Computed values

a-In2O3, In atom (bonded to 5 O; 2.60 Å from the defect) at an O vacancy holding two H (charge +2; as one H on metal and a hydroxyl; the missing O was bonded to 4 In; nearest metals In at 2.0 Å, In at 2.3 Å, In at 2.4 Å, In at 2.9 Å and In at 4.0 Å); DFT (r2SCAN) (remark: not checked against measurements; a learned potential made the glass; without the cell's charged background, about 0.2 eV higher per unit of positive charge; with the core hole its sign may differ); In 1s binding energy shift without final-state effects, relative to the In average in the defect-free film 0.49 eV; ΔEB(In 1s, initial state) with respect to the same site in the defect-free cell 0.26 eV
a-InZnO (In:Zn = 5:1), In atom (bonded to 5 O; 3.45 Å from the defect) at an O vacancy holding two H (charge 0; as two H on metals; the missing O was bonded to 3 In; nearest metals In at 1.8 Å, In at 2.2 Å, In at 2.3 Å, In at 3.1 Å and In at 3.3 Å); DFT (r2SCAN) (remark: not checked against measurements; a learned potential made the glass; includes a lasting rearrangement of the glass; with the core hole its sign may differ); In 1s binding energy shift without final-state effects, relative to the In average in the defect-free film -0.11 eV; ΔEB(In 1s, initial state) with respect to the same site in the defect-free cell 0.11 eV
In-Ga-Zn oxide (amorphous, 3:2:1 metal atomic ratio), In atom (bonded to 5 O; to 6 O without the defect; 3.87 Å from the defect) at interstitial H (charge +1; as a hydroxyl; nearest metals Ga at 2.4 Å, In at 2.6 Å, Ga at 2.7 Å, Ga at 3.1 Å and Ga at 3.2 Å); DFT (r2SCAN) (remark: not checked against measurements; a learned potential made the glass; includes a lasting rearrangement of the glass; without the cell's charged background, about 0.2 eV higher per unit of positive charge; with the core hole its sign may differ); In 1s binding energy shift without final-state effects, relative to the In average in the defect-free film 0.30 eV; ΔEB(In 1s, initial state) with respect to the same site in the defect-free cell 0.08 eV
amorphous In-Ga oxide (In:Ga = 3:1), In atom (bonded to 6 O; 3.60 Å from the defect) at an O vacancy with one H 2.3 Å away (charge -1; as H on metal; the missing O was bonded to 4 In; the metals nearest to the vacant site are Ga at 1.6 Å, In at 2.2 Å, In at 2.3 Å, In at 2.6 Å and In at 3.7 Å); DFT (r2SCAN) (remark: not checked against measurements; a learned potential made the glass; it may ionize in a larger cell; metals trap two of the electrons, and in HSE06 such forms are almost never as stable as charge +1; without the cell's charged background, about 0.2 eV higher per unit of positive charge; with the core hole its sign may differ); In 1s binding energy shift without final-state effects, relative to the In average in the defect-free film 0.11 eV; ΔEB(In 1s, initial state) with respect to the same site in the defect-free cell 0.06 eV
amorphous In-Ga-Zn oxide (In:Ga:Zn = 5:1:6), In atom (neighbours O at 2.01, 2.06, 2.11 and 2.16 Å; nearest metal Zn at 2.92 Å; 2.59 Å from the defect) at an O vacancy (charge +2; the missing O was bonded to 2 In and 1 Ga; nearest metals Ga at 1.8 Å, In at 2.4 Å, In at 2.6 Å, Zn at 3.2 Å and In at 3.5 Å); DFT (r2SCAN) (remark: not checked against measurements; a learned potential made the glass; without the cell's charged background, about 0.2 eV higher per unit of positive charge; with the core hole its sign may differ); In 1s binding energy shift without final-state effects, relative to the In average in the defect-free film 0.75 eV; ΔEB(In 1s, initial state) with respect to the same site in the defect-free cell 0.41 eV
a-InZnO (In:Zn = 2:1), In atom (bonded to 5 O; to 6 O without the defect; 3.89 Å from the defect) at interstitial H (charge +1; as a hydroxyl; nearest metals Zn at 2.5 Å, In at 2.6 Å, In at 2.6 Å, Zn at 2.7 Å and In at 2.8 Å); DFT (r2SCAN) (remark: not checked against measurements; a learned potential made the glass; without the cell's charged background, about 0.2 eV higher per unit of positive charge; with the core hole its sign may differ); In 1s binding energy shift without final-state effects, relative to the In average in the defect-free film 0.12 eV; ΔEB(In 1s, initial state) with respect to the same site in the defect-free cell 0.21 eV